With HSE06 + SOC, we obtain for p-type conduction in Na$_{2}$O$_{4}$Se (Fddd) (remark: The holes are so heavy that they may hop rather than move in bands, which the calculation assumes) a Seebeck coefficient at 300 K (doping 1e+18 per cm³) of 773 μV/K, a Seebeck coefficient at 300 K (doping 1e+19 per cm³) of 575 μV/K, a Seebeck coefficient at 300 K (doping 1e+20 per cm³) of 377 μV/K and a Seebeck coefficient at 300 K (doping 1e+21 per cm³) of 180 μV/K.
Calculations on p-type conduction in O$_{9}$P$_{2}$Th$_{2}$ (Cmce) with r2SCAN + SOC yield a Seebeck coefficient at 300 K (doping 1e+18 per cm³) of 629 μV/K, a Seebeck coefficient at 300 K (doping 1e+19 per cm³) of 432 μV/K, a Seebeck coefficient at 300 K (doping 1e+20 per cm³) of 240 μV/K and a Seebeck coefficient at 300 K (doping 1e+21 per cm³) of 92 μV/K.
With HSE06 + SOC, we obtain for p-type conduction in O$_{6}$Sc$_{2}$Te (P321) (remark: The holes are so heavy that they may hop rather than move in bands, which the calculation assumes) a Seebeck coefficient at 300 K (doping 1e+18 per cm³) of 752 μV/K, a Seebeck coefficient at 300 K (doping 1e+19 per cm³) of 554 μV/K, a Seebeck coefficient at 300 K (doping 1e+20 per cm³) of 357 μV/K and a Seebeck coefficient at 300 K (doping 1e+21 per cm³) of 167 μV/K.
Calculations on holes in Ba7SrTi8O24 (I4mm) with HSE06 + SOC yield a Seebeck coefficient at 300 K (doping 1e+18 per cm³) of 632 μV/K, a Seebeck coefficient at 300 K (doping 1e+19 per cm³) of 435 μV/K, a Seebeck coefficient at 300 K (doping 1e+20 per cm³) of 242 μV/K and a Seebeck coefficient at 300 K (doping 1e+21 per cm³) of 74 μV/K.
With HSE06 + SOC, we obtain for electrons in Pd3P2S8 (P-3m1) a Seebeck coefficient at 300 K (doping 1e+18 per cm³) of -615 μV/K, a Seebeck coefficient at 300 K (doping 1e+19 per cm³) of -418 μV/K, a Seebeck coefficient at 300 K (doping 1e+20 per cm³) of -228 μV/K and a Seebeck coefficient at 300 K (doping 1e+21 per cm³) of -61 μV/K.
With r2SCAN + SOC, we obtain for p-type conduction in O$_{7}$SnSrTa$_{2}$ (I$\bar{4}$m2) (remark: The undoped crystal's own electrons and holes change the coefficient by 10 μV/K or more up to 10¹⁸ per cm³ at 600 K and up to 10¹⁹ at 900 K, and the second set's often at heavier doping and lower temperature too. Those values, of which some even have their sign reversed, hang on the gap, and on giving electrons and holes the same relaxation time. r2SCAN usually makes a gap too narrow. HSE06 gives these bands a gap of 1.33 eV) a Seebeck coefficient at 300 K (doping 1e+18 per cm³) of 546 μV/K, a Seebeck coefficient at 300 K (doping 1e+19 per cm³) of 347 μV/K, a Seebeck coefficient at 300 K (doping 1e+20 per cm³) of 151 μV/K and a Seebeck coefficient at 300 K (doping 1e+21 per cm³) of 22 μV/K.
With HSE06 + SOC, we obtain for p-type conduction in cubic Na$_{3}$Sb a Seebeck coefficient at 300 K (doping 1e+18 per cm³) of 544 μV/K, a Seebeck coefficient at 300 K (doping 1e+19 per cm³) of 347 μV/K, a Seebeck coefficient at 300 K (doping 1e+20 per cm³) of 167 μV/K and a Seebeck coefficient at 300 K (doping 1e+21 per cm³) of 59 μV/K.
With r2SCAN + SOC, we obtain for electrons in BaIn(BF4)F2 (P1) a Seebeck coefficient at 300 K (doping 1e+18 per cm³) of -477 μV/K, a Seebeck coefficient at 300 K (doping 1e+19 per cm³) of -282 μV/K, a Seebeck coefficient at 300 K (doping 1e+20 per cm³) of -112 μV/K and a Seebeck coefficient at 300 K (doping 1e+21 per cm³) of -40 μV/K.
Calculations on electrons in the conduction band of Sc$_{2}$Te$_{3}$ (R$\bar{3}$) with HSE06 + SOC yield a Seebeck coefficient at 300 K (doping 1e+18 per cm³) of -656 μV/K, a Seebeck coefficient at 300 K (doping 1e+19 per cm³) of -458 μV/K, a Seebeck coefficient at 300 K (doping 1e+20 per cm³) of -259 μV/K and a Seebeck coefficient at 300 K (doping 1e+21 per cm³) of -66 μV/K.
Calculations on holes in wurtzite GaAs (P63mc) with r2SCAN + SOC (remark: The undoped crystal's own electrons and holes change the coefficient by 10 μV/K or more up to 10¹⁸ per cm³ at 900 K, and the second set's often at heavier doping and lower temperature too. Those values hang on the gap, and on giving electrons and holes the same relaxation time. r2SCAN usually makes a gap too narrow. HSE06 gives these bands a gap of 1.23 eV) yield a Seebeck coefficient at 300 K (doping 1e+18 per cm³) of 365 μV/K, a Seebeck coefficient at 300 K (doping 1e+19 per cm³) of 197 μV/K, a Seebeck coefficient at 300 K (doping 1e+20 per cm³) of 93 μV/K and a Seebeck coefficient at 300 K (doping 1e+21 per cm³) of 33 μV/K.
With HSE06 + SOC, we obtain for electrons in the conduction band of NbO$_{5}$Ta (Cc) a Seebeck coefficient at 300 K (doping 1e+18 per cm³) of -540 μV/K, a Seebeck coefficient at 300 K (doping 1e+19 per cm³) of -343 μV/K, a Seebeck coefficient at 300 K (doping 1e+20 per cm³) of -160 μV/K and a Seebeck coefficient at 300 K (doping 1e+21 per cm³) of -52 μV/K.
With HSE06 + SOC, we obtain for holes in Li2SeO4·H2O (P21) (remark: The holes are so heavy that they may hop rather than move in bands, which the calculation assumes) a Seebeck coefficient at 300 K (doping 1e+18 per cm³) of 819 μV/K, a Seebeck coefficient at 300 K (doping 1e+19 per cm³) of 621 μV/K, a Seebeck coefficient at 300 K (doping 1e+20 per cm³) of 422 μV/K and a Seebeck coefficient at 300 K (doping 1e+21 per cm³) of 223 μV/K.